Calculated properties

Calculations on an O atom (in C3CoO3; bonded to C) of reacted Co(CO)3(NO) (split into C3CoO3 (on Si and Ti), N (on Si and Ti) and O (on Si and Ti)) on clean (001) face of TiSi₂ in the C54 structure (θ = 0.64 nm⁻²) with PBEsol ΔSCF on r²SCAN+rVV10 geometries (remark: its lab check passed, but had no case like this; the thin slab distorts; the surface is metastable, as it has a lower form; other products may be lower) yield an EB(O 1s) (EF = 0, calibrated to one experimental line) of 532.61 eV. Calculations on the etch step (*Ge)2(*GeH)GeF + HF(g) + NH3(g) → (*Ge)2GeF2 + *GeH2 + NH3(g) (HF breaking the Ge-Ge dimer bond, with NH3 as the proton's relay) on (2×1)-reconstructed Ge(100) surface with each dimer atom capped by a single H (simulation box with 1.28 nm² in-plane area) with RPBE//r²SCAN+rVV10 (remark: r2SCAN+rVV10 missed its lab check on barriers) yield an Ea (from the adsorbed state) of 0.85 eV and a largest forward energy span between any two states of the reaction profile, including desorption of 0.85 eV. Calculations on aqueous [Cu(C2H6O2)(H2O)2]⁺ (distorted T-shaped, singlet, ligand bound by 1 alcohol OH, protonated at alcohol O and coordinated alcohol O; ligand, in any protonation state: ethylene glycol) with ωB97M-V/SMD//B3LYP-D4 with no outer waters yield a Wiberg bond order from Cu to the ligand's alcohol OH of 0.07, a min. Cu–O(aqua) Wiberg bond order (WBO) of 0.18 and a WBI_max(Cu–OH₂) of 0.19. Calculations on Pd_4 supported on CH₃-passivated Si(111), every top-layer Si atom capped by a single CH₃ (lowest-energy geometry found, no chemical reaction with the support) with PBEsol (remark: the same calculation in r2SCAN+rVV10 missed its lab check; an atom lies within the surface; the lowest form lies wholly beneath the top layer; rests on an intact structure that is metastable against reacting with the surface; the flat form isn't level) yield a dissociation energy into adsorbed 2-atom and 2-atom clusters of 0.92 eV. With r²SCAN+rVV10//rev-vdW-DF2, we obtain for atomic N adsorbed on Ru(0001) precovered with 1.9 (MeCp) per nm² (1.59 nm² cell) (remark: the same calculation in rev-vdW-DF2 missed its lab check on clean surfaces; the clean surface's cell may differ in width) a ΔΔE_ads vs. clean surface (positive = weaker binding) of 0.00 eV. Calculations on a hafnium dopant on an aluminum site next to a boron dopant on an aluminum site in wurtzite aluminum nitride [P6₃mc] (charge +1, C1 symmetry, local vibrational mode: the highest of 2, mainly a stretch of N-B, in a phonon gap) with HSE06 at r²SCAN's lattice (remark: its lab check passed, but had no case like this) yield a harmonic vibrational frequency of 615 cm-1. With r2SCAN, we obtain for a vacancy on the oxygen sublattice next to a vacancy on the oxygen sublattice in monoclinic hafnium dioxide (first O site 4-coordinate by Hf, mean 2.20 Å, second O site 3-coordinate by Hf, mean 2.08 Å, spin-only moments 0 μB (charge +2) and 1 μB (charge +1), charge +2 in a higher-lying local minimum) (remark: the pair isn't bound at some charges) a mass-weighted lattice relaxation ΔQ between the +2 and +1 charge states of 2.94 amu^½ Å and a maximum atomic displacement between charge states +2 and +1 of 0.12 Å. With PBEsol on r²SCAN geometries, we obtain for an added In atom in a-Ru₇₀Ta₃₀ (starting positions at the largest voids, after relaxation, mean over sites) (remark: the same calculation in r2SCAN missed its lab check; a learned potential made the glass; other atoms move most in some hops; single hops understate the barrier to diffusion) a lowest single-hop migration barrier of 1.83 eV. With r²SCAN on r²SCAN+rVV10 geometries, we obtain for the adsorbed product of the step O-Zr(C5H5)(NMe2)2* + H2O → O-Zr(C5H5)(NMe2)(OH)* + HNMe2 (earlier: ZrCp(NMe2)3 binds at O-H and loses NMe2 as HNMe2) on hydroxylated (0001) slab of hexagonal La₂O₃ (OH coverage: 10.0 nm⁻²) (θ = 0.83 nm⁻²) (remark: one of several forms of this termination; the surface is metastable, as it has a lower form; the product may have lower forms) an adsorption-induced vacuum level shift ΔE_vac (relative to the surface without adsorbate) of 0.77 eV. Calculations on the gas-phase dissociative ionization e⁻ + SnH2(NMe2)2 → SnH2(NMe2) + NMe2⁺ (rearranged) + 2 e⁻ with ωB97M-V//ωB97X-D3(BJ) (remark: not checked against measurements) yield an Eth (thermochemical, 0 K) of 8.21 eV. With TASK on r²SCAN geometries, we obtain for In-site-doped InSb (F-43m) with 4.5×10²⁰ Ca atoms per cm³ (3.12% of that sublattice) (periodically arranged neutral impurities, cell dimensions from r2SCAN+rVV10 for the undoped crystal, no spin-orbit interaction) (remark: not checked against measurements) a Fermi energy below the valence band edge for jellium doping of the pure host to the same hole density of 0.210 eV. With HISS, we obtain for V_O in a-Ga-Zn-O (Ga:Zn = 1:5) (150-atom cell, configuration 6) (remark: a learned potential made the glass; not checked against measurements; corrected for the glass's own relaxation) a migration energy for long-range transport measured from the global-minimum site, charge state +2 of 1.70 eV. Calculations on a vacancy on the oxygen sublattice next to a phosphorus dopant on a silicon site in zircon (ZrSiO₄) (charge 0, spin 1/2, about Cs symmetry, nucleus: P with 3 O at 1.60 to 1.63 Å, part of the defect, 3.08 Å from the atom with the most spin) with r²SCAN on HSE06 geometries yield a Voronoi atomic spin population ρ of 0.105 electrons. With PBEsol, we obtain for Ta_Rh at the Σ3 (111)[11̄0] STGB in CsCl-type RhAl (1 solute atom per 0.61 nm²) (remark: not checked against measurements) an E_seg at the most stable segregation site, relative to a substitutional site in bulk RhAl (negative if bound) of -1.74 eV. Calculations on the aqueous reaction H2O + Sn(OH)3(OSiF3) → SiF3(OH) + Sn(OH)4 (undissociated molecules at 1 mol/L in pure water, no explicit solvent) with ωB97M-V/SMD//B3LYP-D4 (remark: checked against only a few measurements) yield a G(products) − G(reactants) at 25 °C of 1.3 kJ mol⁻¹ and a ΔE_elec of reaction of 23.3 kJ mol⁻¹. Calculations on an O atom (bonded to 3 In and 1 Ga at 1.90 to 2.34 Å) in amorphous In-Ga oxide (In:Ga = 3:1) (defect-free, quenched sample 6) with HSE06 on r²SCAN geometries (remark: such values missed their lab check; a learned potential made the glass) yield a nuclear quadrupole coupling constant C_Q of ¹⁷O of 1.94 MHz. With HISS, we obtain for V_Ga near the Si₃N₄/Al₀.₂₅Ga₀.₇₅N interface on the polar faces of Al₀.₂₅Ga₀.₇₅N (3.2 Å inside Al₀.₂₅Ga₀.₇₅N from interface 1, where its (0001) metal face meets Si₃N₄) (remark: one site in one model; a metastable level in HSE06; the defect moves or rebonds away from this site; includes a wider rearrangement of the stack; the same calculation in HSE06 missed its lab check) a thermodynamic charge transition level ε(+3/+2) referenced to the Al₀.₂₅Ga₀.₇₅N valence band maximum of 1.60 eV. With r²SCAN+rVV10, we obtain for the etch step CF4(g) → CF3 (on 2 Ru) + F (on 1 Al and 1 Ru) (CF4 breaking its C-F bond) on unpassivated RuAl(110) surface (periodic surface cell, 1.00 nm² in area) (remark: r2SCAN+rVV10's magnetism here may be an artefact) a zero-point energy correction to the activation barrier, relative to the adsorbed state of -0.09 eV, a ΔZPE of the transition state relative to the separated reactants of -0.08 eV and a ΔZPE_ads (before reaction) of 0.01 eV. Calculations on a fluorine interstitial next to a silicon-on-carbon antisite in 4H-silicon carbide (4H host, defect of charge +3 at the C site having 4 Si atoms 1.89 Å away) with r2SCAN yield an average Bader charge of 2 C atoms 3.2 Å from the defect center of -2.73 e, an average Bader charge of 2 C atoms 3.3 Å from the defect center of -2.71 e, an average Bader charge of 3 Si atoms 3.4 Å from the defect center of 2.75 e, a Bader charge on a single C atom at 3.5 Å from the defect centre of -2.72 e, a Bader charge on a single C atom at 4.4 Å from the defect centre of -2.80 e and a Bader charge on a single Si atom at 4.4 Å from the defect centre of 2.63 e. With a mean-field microkinetic model on RPBE//rev-vdW-DF2 (worse than guessing on published processes), we obtain for thermal atomic layer deposition of Mo on Mo(111) using MoO₂I₂, O₂ and H₂, pulsed in that order (doses: 10 Pa for 2 s then 100 Pa for 10 s then 100 Pa for 10 s, with 5 s purges) (remark: this model missed its lab check; a real surface may go on oxidising; saturation is unsure, as dense layers rebuild the surface; etching; that may be false, as this functional puts deposition too far uphill; etching may be this functional's error) a net growth per cycle (GPC) of Mo at 400 °C of -3.9 atoms/nm². Calculations on an O atom (bonded to 1 In, 2 Ga and 1 Zn; 2.91 Å from the defect) at interstitial H (charge -1; as H on metal; nearest metals Ga at 1.6 Å, Zn at 2.4 Å, Ga at 2.8 Å, Zn at 2.9 Å and Ga at 3.0 Å) in a-In–Ga–Zn–O with cation ratio In:Ga:Zn = 1:4:1 with LAK on r²SCAN geometries (remark: such values missed their lab check; a learned potential made the glass; usually not the lowest form at this charge) yield a nuclear quadrupole coupling constant C_Q of ¹⁷O of 3.29 MHz. Calculations on the aqueous [Ge(C₆H₅O₇)]⁻ ion (distorted trigonal pyramidal, singlet, ligand bound by 1 alcohol O and 2 carboxyl O, protonated at carboxyl O; ligand, in any protonation state: citrate) with B3LYP-D4/C-PCM with no outer waters yield a distance from the most positive H to its bonded O atom of 1.007 Å, a zero-point vibrational energy of 310.5 kJ mol⁻¹ and a number of atoms coordinated to Ge of 3. Calculations on an N atom (in C16H41HfN4; bonded to 2 C and Hf; N-C 1.45 to 1.46 Å, N-Hf 2.06 Å; one of 2 alike) of reacted Hf(NEt2)4 (turned into C16H41HfN4 (with H from the slab, on O)) on ZrO₂(1̄11) (monoclinic, hydroxylated, bridging OH at 4.5 nm⁻²) (θ = 0.56 nm⁻²) with HSE06 ΔSCF on r²SCAN+rVV10 geometries (remark: not checked against measurements; other products may be lower) yield a N 1s BE shift from N bonded to 2 C and Hf in gas-phase TDEAH precursor of -0.70 eV. With r²SCAN on r²SCAN+rVV10 geometries, we obtain for a C atom (in C5HF6O2; bonded to 3 F and C; C-F 1.33 to 1.38 Å, C-C 1.53 Å) of reacted hexafluoroacetylacetone (enol) (split into C5HF6O2 (on Y) and H (on O)) on fluorinated bixbyite Y2O3(111), with 3.1 bridging F per nm² (coverage 0.52 per nm²) (remark: other products may be lower; less sure, as electrons probably drifted into a level that the hole pulls down) a C Bader charge (core-hole state, incl. hole charge) of 0.86 e and an adsorbate's uptake of Bader electrons in response to core ionisation (overstates the charge transfer) of 0.15. With harmonic transition-state theory on rev-vdW-DF2, we obtain for the surface reaction MoO₂Cl₂* + SiI₃* → MoO₂Cl* + SiClI₃* on an Mo/Si-terminated (110) slab of tetragonal MoSi₂ (remark: this method missed its lab check on barriers) a log10 of the forward rate constant in s⁻¹ at 200 °C, per site at unit coverages of 1.2, a log10 of the forward rate constant in s⁻¹ at 300 °C, per site at unit coverages of 3.2, a log10 of the forward rate constant in s⁻¹ at 400 °C, per site at unit coverages of 4.6 and a lg(k_rev/s⁻¹) at 300 °C, site-normalised, unit coverages of 7.6. With ωB97X-V, we obtain for the product complex of the gas-phase ligand exchange RuHF4 + AlH3 → RuH2F3 + AlH2F (quartet) a Ru–F separation for the bond that undergoes scission in the reaction of 2.04 Å, a Mayer bond order of the reaction's scissile Ru–F bond of 0.39, an Al–H separation for the bond that undergoes scission in the reaction of 3.11 Å, a Mayer bond order of the reaction's scissile Al–H bond of 0.00, a Ru–H separation for the bond created by the reaction of 1.66 Å and a Mayer bond order of the Ru–H bond formed in the reaction of 0.82. With HSE06 (partly with r²SCAN force constants) + T-matrix and Boltzmann transport, we obtain for a tantalum dopant on a zinc site in ZnInGaO₄ (indium gallium zinc oxide) [R3m] (ordered model, q = +3, n_def = 1×10²⁰ cm⁻³, T = 300 K, BTE-RTA without phonon-carrier scattering) (remark: the same calculation in r2SCAN missed its lab check on dopants that give free carriers; the defect's scattering is probably a little low; the real, disordered material conducts heat much less well) a phonon mean free path at 50% cumulative thermal conductivity of 230 nm. With r²SCAN ΔSCF on r²SCAN+rVV10 geometries, we obtain for a surface Pd atom (bonded to 9 Pd, and to C of the adsorbate; 0.1 Å above the adsorbate-free surface's top heavy atom; one of 2 alike) beside intact adsorbed aniline on clean Pd(111) (θ = 0.95 nm⁻²) (remark: its lab check passed, but had no case like this) an EB(Pd 3d5/2) (EF = 0, calibrated to one experimental line) of 335.48 eV, a Pd 3d5/2 BE shift from the substrate signal of 0.40 eV, an initial-state part of BE(Pd 3d5/2) − BE(substrate Pd 3d5/2) of -0.02 eV and a screening component of the substrate-referenced palladium 3d5/2 binding-energy shift of 0.42 eV. Calculations on Nb migration by the vacancy mechanism in Re [P63/mmc] (on Re's site, paired with a vacancy of Re) with r2SCAN (remark: this method missed its lab check on differences between solutes) yield an intrinsic diffusion activation energy (equilibrium vacancies) of 4.56 eV and a diffusion activation energy at constant vacancy concentration of 1.31 eV. Calculations on Co deposition on the (0001) face of Co via thermal ALD half-cycles of Co(acac)2 and H₂O (doses: 10 Pa for 2 s then 100 Pa for 10 s, with 5 s purges, acac: acetylacetonate) with a mean-field microkinetic model on rev-vdW-DF2 (worse than guessing on published processes) (remark: this model missed its lab check; may miss an oxide, with no Hubbard U; the model has no sink for the precursor's carbon, so any that stays limits growth; saturation is unsure, as dense layers rebuild the surface; self-limited growth) yield a net growth per cycle (GPC) of Co at 300 °C of 2.4 atoms/nm² and a net growth per cycle (GPC) of Co at 400 °C of 2.7 atoms/nm². Calculations on a palladium dopant on a gallium site in CuAu-I Ga₀.₅Al₀.₅As (alloy with an ordered atomic arrangement) with r²SCAN with HSE06 band edges (remark: less sure for a partly filled d or f shell) yield a (+/0) defect level above the top of the valence band of 0.36 eV, a donor ionization energy (+/0) of 1.48 eV, an acceptor ionization energy (0/−) of 0.77 eV, a (0/−) defect level below the bottom of the conduction band of 1.08 eV, a (−/2−) defect level above the top of the valence band of 1.41 eV and a (−/2−) defect level below the bottom of the conduction band of 0.44 eV. Calculations on a recoiling Sb atom in GaSb [F-43m] (bonded to 4 Ga, 144-atom cell at 0 K, kicked about 3° off [-1-1-1], 3° from pointing at a bonded neighbour, on a line that passes 0.1 Å from the Ga atom 2.6 Å ahead, one trajectory after a recoil of 8.29 eV) with HSE06 on r²SCAN geometries (remark: not checked against measurements) yield a trajectory maximum of E_pot − E_pot(perfect crystal) of 6.82 eV.